1. Li6AsPS2Se6 (Cm, #8): HSE06 hybrid DFT enthalpy of formation -0.9 eV/atom
2. Ti4C2SbP (P-6m2, #187): DFT (PBEsol) enthalpy of formation -1.0 eV/atom
3. LaPdGa4 (Cmcm, #63): DFT (PBEsol) enthalpy of formation -0.7 eV/atom
4. RhNi3 (Pmmn, #59): HSE06 hybrid DFT (remark: doubtful: it includes the strain energy of another functional's geometry) enthalpy of formation -0.1 eV/atom